Calculated properties

DFT-PBEsol run on davemaoite (calcium metasilicate) (Pm-3m, cubic), Rh_Si, 1 of 8 replaced finished: substitution energy = 7.76 eV
r²SCAN+rVV10 run on In4AlP4As (I-4m2), Si substituting for Al, 1 in 5 (remark: doubtful) finished: substitution energy = 2.12 eV
DFT-PBEsol run on HfNiAl (P-62m), Fe substituting for Ni (6-fold site), 1 in 9 finished: substitution energy = 0.94 eV
rVV10 run on F10HPPb2 (P-1, triclinic), Sb_Pb, 1 of 4 replaced finished: substitution energy = 2.69 eV
r²SCAN+SOC run on Mg-La-Al compound MgLa2Al7 (P-4m2, tetragonal), Ga_Al (site 1 of 5), 1 of 28 replaced finished: substitution energy = -0.16 eV
mBEEF run on LiNi2P2 (lithium nickel phosphide) (I4/mmm, tetragonal), Al_Li, 1 of 5 replaced (remark: doubtful: it includes the strain energy of another functional's geometry) finished: substitution energy = 1.50 eV
MACE-MPA-0 (machine-learned potential) run on ZrAgAl (P63/mmc), Hg substituting for Al, 1 in 12 finished: substitution energy = 0.66 eV
r²SCAN+D3(BJ) run on Hf3SnS8 (hafnium tin sulfide) (P2/m, monoclinic), Nb_Hf (site 1 of 2), 1 of 6 replaced (remark: doubtful) finished: substitution energy = 2.26 eV
DFT-r2SCAN run on WV2IrO8 (tungsten vanadium iridium oxide) (Imm2, orthorhombic), Sc_V (site 2 of 2), 1 of 6 replaced finished: substitution energy = -2.36 eV
DFT-PBEsol run on K2SrSnCl6 (potassium strontium tin chloride) (R3, rhombohedral), Na_K (site 2 of 2), 1 of 6 replaced finished: substitution energy = 0.46 eV
MACE-MPA-0 (machine-learned potential) run on As5Ga2In6Sb3 (Pm, monoclinic), Si_As (site 3 of 5), 1 of 10 replaced finished: substitution energy = 1.09 eV
MS0 run on C2Hf3N4Ti3 (P3m1, trigonal), Zr_Hf (site 3 of 3), 1 of 12 replaced (remark: doubtful: it includes the strain energy of another functional's geometry) finished: substitution energy = 0.17 eV
r²SCAN+rVV10 run on Sb2SnTe4 (R-3m, rhombohedral), Al_Sn, 1 of 4 replaced finished: substitution energy = 0.32 eV
BEEF-vdW run on Cr2GaN (chromium gallium nitride) (P63/mmc, hexagonal), Al_Cr, 1 of 16 replaced (remark: doubtful: it includes the strain energy of another functional's geometry) finished: substitution energy = -0.89 eV
GAM run on Fr2VOF5 (I4mm), N substituting for O, 1 in 4 (remark: doubtful: it includes the strain energy of another functional's geometry) finished: substitution energy = 5.24 eV
SevenNet-0 (machine-learned potential) run on Co2AuSn4 (R-3m), Cu substituting for Co, 1 in 8 finished: substitution energy = 0.14 eV
r²SCAN+D4 run on MgAl2Se4 (magnesium aluminum selenide) (P-42m, tetragonal), S_Se, 1 of 16 replaced (remark: doubtful: it includes the strain energy of another functional's geometry) finished: substitution energy = -0.49 eV
DFT-PBEsol run on Ti3AlC (titanium aluminum carbide) (R-3m, rhombohedral), Cl_C, 1 of 7 replaced finished: substitution energy = 2.27 eV
DFT-PBEsol run on SSbSc2 (R-3m, rhombohedral), O_S, 1 of 7 replaced finished: substitution energy = -0.62 eV
DFT-r2SCAN run on SSbTi2 (R3m, rhombohedral), Ge_Sb, 1 of 16 replaced finished: substitution energy = 0.02 eV
r²SCAN+D3(BJ) run on monoclinic lanthanum niobate, Hf_Nb, 1 of 4 replaced finished: substitution energy = 0.91 eV
r²SCAN+SOC run on Sn5Ge7 (tin germanide) (P-4m2, tetragonal), B_Ge (site 4 of 4), 1 of 14 replaced (remark: doubtful: it includes the strain energy of another functional's geometry) finished: substitution energy = 1.03 eV
DFT-r2SCAN run on KLaTa2O6 (potassium lanthanum tantalum oxide) (Fm-3m, cubic), Sr_K, 1 of 4 replaced finished: substitution energy = -0.41 eV
DFT (LDA) run on GeSi7 (C2/m), P substituting for Ge, 1 in 6 (remark: doubtful: it includes the strain energy of another functional's geometry) finished: substitution energy = 0.18 eV